Simulation summary

MoMn2Al5 (I4/mmm) (-3% uniaxial strain along [100]) was studied in HSEsol, where its calculated E_g equals 0.00 eV.

Within WC, W2Fe3Si (P63/mmc) (spins parallel) is found to have a magnetic moment of 0.71 Bohr magnetons per atom.

Within MACE-MPA-0 (machine-learned potential), intermetallic YMgAl4 (F-43m) (on the lattice of CaMgAl4) is found to have a longitudinal sound velocity v_l (polycrystalline) of 5.615 km/s, a transverse wave speed c_T in a polycrystalline solid of 2.975 km/s and a θ_D from the mean sound velocity of 364.2 K.

Mo4C3 (R-3m) was studied in vdW-DF-cx, where its electronic density of states near the Fermi level (within about 0.2 eV) equals 0.519 states/eV per atom.

intermetallic Al4Ni3Ag (P-4m2) was studied in DFT-HSE06, where its calculated E_g equals 0.00 eV.

Within DFT-r2SCAN, intermetallic Sc4Pt3Zn (P4/mmm) (+1.6% biaxial strain in the (001) plane) is found to have an a of 3.388 Å, a c-axis lattice parameter of 12.66 Å, a D_calc of 9.488 g/cm³, an average nearest-neighbour interatomic distance of 2.862 Å, a minimum first-shell distance around Sc of 2.853 Å and a longest Sc–neighbour distance in the first coordination sphere of 3.388 Å.

Within DFT-PBEsol, Mg2MnTeO6 (P1) (spins 120° spiral) is found to have a calculated E_g of 0.34 eV.

Na2O (sodium oxide) (P6_3/mmc) was studied in DFT-r2SCAN, where its D_calc equals 1.556 g/cm³, its average nearest-neighbour interatomic distance equals 2.282 Å, its a equals 3.643 Å, its c-axis lattice parameter equals 11.51 Å and its shortest Na–X distance (X any atom) equals 2.282 Å. Experiment gives Na2O (Fm-3m) a density of 2.395 g/cm³.

Within DFT-PBEsol, intermetallic Y6AgIn5 (Cmmm) (+0.8% uniaxial strain along [001]) is found to have a volume of 25.2 A^3/atom.

TiBr2Cl (Ama2) was studied in DFT-r2SCAN (remark: doubtful: it includes the strain energy of another functional's geometry), where its E_form equals -1.68 eV per atom.

Within GW (G0W0@r2SCAN), Ag2ZnSiSSe3 (Cm) (+2.4% biaxial strain in the (001) plane) is found to have a calculated E_g of 1.81 eV.

Within PET-OMat-S (machine-learned potential), Sr2Ti2Sb2OF2 (I4/mmm) (+2.25% biaxial strain in the (001) plane) is found to have an E_strain of 8.667 meV per atom and a mean biaxial stress (tension positive) of 2.433 GPa.

LiAl2B6 (P6/mmm) was studied in PET-OMAD-S (machine-learned potential), where its bulk elastic modulus equals 176 GPa.

Within r2SCAN+rVV10, CS14 (R-3m) (at 1 GPa) is found to have an effective mass of electrons of 0.56 mₑ.

Within HSE12s, BaZnSb2 (P4/nmm) (+0.8% biaxial strain in the (001) plane) is found to have an electronic density of states near the Fermi level (within about 0.2 eV) of 0.104 states/eV per atom, an E_strain of 1.185 meV per atom and a mean biaxial stress (tension positive) of 0.755 GPa.

Within SevenNet-0 (machine-learned potential), Ba2CdF6 (barium cadmium fluoride) (I4/mmm) is found to have a wavenumber of the lowest-lying optical phonon at the Brillouin zone centre (negative if imaginary) of -51.02 cm-1.